Calculated properties

We ran LAK on r2SCAN geometries on an O atom (bonded to 2 In, 1 Ga and 1 Zn; to 1 In, 1 Ga and 1 Zn without the defect; 3.89 Å from the defect) at an O vacancy (charge +2; the missing O was bonded to 2 Ga and 1 Zn; nearest metals Ga at 2.1 Å, Zn at 2.2 Å, Ga at 2.6 Å, Zn at 3.0 Å and In at 3.2 Å) in amorphous InGaZnO4 (remark: such values missed their lab check; a learned potential made the glass) and found that its oxygen-17 quadrupolar coupling C_Q is -3.51 MHz.